Ni13Ce3B2 in P6/mmm by r2SCAN meta-GGA -> density of states at the Fermi level 0.89 per eV per atom
Sc4SbAsSe2 in P2/m by r2SCAN meta-GGA -> density of states at the Fermi level 0.46 per eV per atom